Calculated properties

Crystal, Space group, System, Theory, Remark, Highest Γ-point phonon frequency [1/cm]
W2ZnO4, Fd-3m, -0.75% biaxial strain in the (111) plane, PBEsol, without LO-TO splitting, 756
ZrNbSb (zirconium niobium antimonide), #139, "biaxial ε∥ = +1%, (100) plane", PBEsol, without LO-TO splitting, 243
CdSnPAs, #24, "biaxial ε∥ = -2%, (100) plane", PET-OMAD-S (machine-learned potential), without LO-TO splitting, 328
Sc2HfN, Immm, -2.4% biaxial strain in the (001) plane, PET-OMat-S (machine-learned potential), without LO-TO splitting, 548
AuCuIn2S4 (gold copper indium sulfide), #82, -, PBEsol, without LO-TO splitting, 316
ZrNbB4 (zirconium niobium boride), #71, -, PBEsol, without LO-TO splitting, 805
Pb4CdSTe4, #160, -, r2SCAN, without LO-TO splitting, 189
Nb-Mo-Au compound Nb2MoAu, #225, -, MACE-MPA-0 (machine-learned potential), without LO-TO splitting, 145